Calculated properties

* cristobalite-like GeSe2 (#122), interstitial boron: r²SCAN+rVV10 nearest-neighbor B-Se distance (charge state 0) 1.91 Å, nearest-neighbor B-Se distance (charge state -1) 1.91 Å
* α-GeSe, substitutional boron impurity at the selenium site: r²SCAN+rVV10 (remark: this charge state isn't settled) nearest-neighbor B-Se distance (charge state +3) 1.99 Å, B displacement from the ideal lattice site, charge state +3 1.56 Å, nearest-neighbor B-Ge distance (charge state 0) 2.12 Å, B displacement from the ideal lattice site, charge state 0 1.13 Å, nearest-neighbor B-Ge distance (charge state -2) 2.11 Å, B displacement from the ideal lattice site, charge state -2 0.27 Å
* α-As2Se3, interstitial boron: DFT-HSE06 nearest-neighbor B-Se distance (charge state +3) 1.93 Å, nearest-neighbor B-Se distance (charge state +1) 2.04 Å, nearest-neighbor B-Se distance (charge state 0) 2.04 Å, nearest-neighbor B-Se distance (charge state -1) 2.03 Å
* wurtzite CdSe (P63mc), B on Se's site: r²SCAN+rVV10 nearest-neighbor B-Se distance (charge state +3) 1.99 Å, B displacement from the ideal lattice site, charge state +3 2.85 Å